At the r2SCAN molecular dynamics level, one impact of a neutral 25 eV Ar atom on β-Si3N4(0001) with 6.0 NH2/nm² and 6.0 NH/nm² after substituting F for 4.0 NH2/nm² (perpendicular impact, aimed 1.43 Å laterally from a F atom lying 0.2 Å beneath the top and 1.64 Å from a H atom 0.8 Å beneath the top, 0 K slab) (remark: not checked against measurements; one trajectory, not a mean) shows a N_broken (slab bonds, final) of 0.00.